Calculated properties

TeSe (#70) / r2SCAN+rVV10 shifted to the HSE06 gap / static refractive index n(0) 2.67 / electronic dielectric constant 7.12 / n(589 nm) 3.06 / double refraction at long wavelengths 0.582 / birefringence at a wavelength of 589 nm 0.706 / direct absorption edge (α = 1 μm⁻¹) 1.33 eV [measured: TeSe (phase not stated): refractive index 2.8 (film, at 550 nm)]
ZnAg6Mg8 (#148) / DFT-r2SCAN / unscreened plasma energy of the conduction electrons 6.26 eV / minimum unscreened plasma energy over polarizations 6.07 eV / lowest-energy plasmon 8.68 eV / plasmonic quality factor −ε_1/ε_2 at 633 nm 1.3 / opaque-surface solar absorptance α_sol 23 % / visible light transmission (VLT) through a 10 nm film 33 %
PdIr3 (#139) / DFT-r2SCAN / CIE L* 90 / color coordinate a* 0.00 / b* 1 / colour coordinate C* (CIELAB) 1
CsNiO2 (C2/m) / r2SCAN+U / magnitude of the Ni quadrupole coupling constant 45.8 MHz / highest ν_NQR(Ni) 24.0 MHz
ZnAu2La (#62) / DFT-r2SCAN / unscreened plasma energy of the conduction electrons 2.42 eV / minimum unscreened plasma energy over polarizations 2.30 eV / lowest-energy plasmon 11.13 eV / plasmonic quality factor −ε_1/ε_2 at 633 nm 0.32 / opaque-surface solar absorptance α_sol 39 % / visible light transmission (VLT) through a 10 nm film 26 %
La5Sb4As (#139) / r2SCAN+rVV10 / minimum La–As interatomic distance 3.10 Å / minimum La–Sb interatomic distance 3.20 Å
Ta4GeC2N (#187) / DFT-r2SCAN / Ta 5d PDOS at E_F (states/eV/Ta atom) 0.44 / Ge 4s PDOS at E_F (states/eV/Ge atom) 0.012 / Ge 4p PDOS at E_F (states/eV/Ge atom) 0.40 / C 2p PDOS at E_F (states/eV/C atom) 0.094 / N 2p PDOS at E_F (states/eV/N atom) 0.11
ZnIr (#12) / DFT-r2SCAN / imaginary part of the interband dielectric function at 0.5 eV 34 / imaginary part of the interband dielectric function at 0.75 eV 35 / imaginary part of the interband dielectric function at 1 eV 27 / imaginary part of the interband dielectric function at 1.25 eV 24 / imaginary part of the interband dielectric function at 1.5 eV 25 / imaginary part of the interband dielectric function at 2 eV 26
MnFe6Ge (P-6m2) / DFT-r2SCAN (remark: elastically unstable) / D_calc 7.91 g/cm3
1T-CrSe2 / r2SCAN+rVV10 / ε′(633 nm) 4.9 / imaginary dielectric function ε_2(633 nm) 6.5
Cu2Mg5Sr (#71) / DFT-r2SCAN / bulk modulus 41 GPa
GdFrSe2 (#166) / r2SCAN+rVV10 shifted to the HSE06 gap / ordinary refractive index at 589 nm 2.52 / n_c(589 nm) 2.43
MoRb2O2F4 (#40) / DFT-r2SCAN / electron DOS effective mass 14 m_e / effective conduction band density of states (300 K) 1.3e+21 per cm³ / energy difference between the first and second conduction bands 0.00 eV / effective mass of a hole (m*_h) 12 m_e / hole density-of-states effective mass 15 m_e / valence-band effective DOS at room temperature 1.5e+21 per cm³
Cs2ReI5Br (I4mm) / DFT-HSE06 / computed direct band gap 2.13 eV
Ga2AuMg6 (#71) / DFT-r2SCAN / imaginary part of the interband dielectric function at 3 eV 13 / imaginary part of the interband dielectric function at 5 eV 3.0
Rb3Y3PuO8 (R-3m) / r2SCAN shifted to the HSE06 gap / direct absorption edge (α = 1 μm⁻¹) 3.60 eV / computed absorption edge offset above E_g 0.28 eV / direct absorption edge (α = 10 μm⁻¹) 6.04 eV / α at 589 nm (direct transitions only) 0.00 per μm / limiting efficiency of a 0.5-micrometre-thick solar cell based on the direct absorption spectrum 0.7 %
MoV4Sb4 (#87) / DFT-r2SCAN / magnetization M 0.00 μB per atom
NaAsF4 (#14) / r2SCAN+rVV10 / in-plane effective electron mass m*_e,∥ 2.3 m_e / electron DOS effective mass 5.2 m_e / effective conduction band density of states (300 K) 3e+20 per cm³ / energy difference between the first and second conduction bands 0.00 eV / effective mass of a hole (m*_h) 4.6 m_e / in-plane hole effective mass m*_h,∥ 4.4 m_e
CaNiC2O6 (#148) / r2SCAN+U / Ni local moment 1.73 Bohr magnetons
RhSrAsO6 (#149) / r2SCAN shifted to the HSE06 gap / ordinary refractive index at 589 nm 1.56 / n_c(589 nm) 2.38
ThLaN2 (#166) / DFT-r2SCAN / unscreened plasma energy of the conduction electrons 4.80 eV / minimum unscreened plasma energy over polarizations 4.69 eV / lowest-energy plasmon 1.94 eV / width of the transparency window above the plasmon 0.51 eV / opaque-surface solar absorptance α_sol 49 % / visible light transmission (VLT) through a 10 nm film 90 %
CuCeS2 (#14) / DFT-r2SCAN / electron band mass 4.70 m_e
Ga2LaCa (#38) / DFT-r2SCAN / wavelength of the dip in reflectivity 700 nm / reflectance at the dip 47 %
Ca4Mn3O15B3C (#173) / r2SCAN+U / ⟨V_Bader⟩(Ca) 12.0 Å^3 / ⟨V_Bader⟩(Mn) 7.8 Å^3 / ⟨V_Bader⟩(B) 1.6 Å^3 / ⟨V_Bader⟩(C) 2.9 Å^3 / ⟨V_Bader⟩(O) 13.9 Å^3
Ba2ZnSn7 (P-4m2) / DFT-r2SCAN / minimum Sn–Sn interatomic distance 2.90 Å / minimum Zn–Sn interatomic distance 2.97 Å / minimum Ba–Sn interatomic distance 3.70 Å
Tl4KF5 (#87) / DFT-r2SCAN / minimum Tl–F interatomic distance 2.44 Å / minimum K–F interatomic distance 2.58 Å
U3YBa4O12 (#12) / r2SCAN+U shifted to the HSE06 gap / static refractive index n(0) 2.07 / electronic dielectric constant 4.28 / n(589 nm) 2.34 / double refraction at long wavelengths 0.058 / birefringence at a wavelength of 589 nm 0.396 / direct absorption edge (α = 1 μm⁻¹) 2.13 eV
GaSc3B4 (#47) / DFT-r2SCAN / ε′(633 nm) 3.7 / imaginary dielectric function ε_2(633 nm) 11
Co2WTi3 (#123) / DFT-r2SCAN / magnetization M 0.21 μB per atom
Sc2Pd3Zn4 (C2/m) / DFT-r2SCAN / Fermi-level density of states 0.29 per eV per atom
ScHf3Ge4 (Pm) / DFT-r2SCAN / number of 4p electrons per germanium atom in filled states 2.9 / E_F-referenced center of mass of the occupied Ge 4p partial DOS -3.57 eV
LaW2B6 (Immm) / DFT-r2SCAN / number of 5d electrons per lanthanum atom in filled states 2.0 / E_F-referenced center of mass of the occupied La 5d partial DOS -3.96 eV / number of 4f electrons per lanthanum atom in filled states 0.3 / E_F-referenced center of mass of the occupied La 4f partial DOS -1.71 eV / number of 5d electrons per tungsten atom in filled states 4.8 / E_F-referenced center of mass of the occupied W 5d partial DOS -4.01 eV